Simulation summary

Crystal & Symmetry & Functional & Energy relative to the composition-weighted average of LiSe$_{8}$ and LiS$_{8}$ in their C2/m forms [meV/atom] \\
\hline
LiSe$_{5}$S$_{3}$ & P1 & BEEF-vdW & 15.05 \\